{"compound": "ordered Mg₀.₁₂₅Zn₀.₈₇₅O", "space_group": "P3m1", "method": "r²SCAN with HSE06 band edges", "p-type doping limit above the VBM [eV]": 0.13, "n-type doping limit below the CBM [eV]": -1.64}